Simulation summary

When GaAlPSb (P3m1) is calculated with PET-OMat-S (machine-learned potential), the cell volume per atom is 25.5 Å3/atom.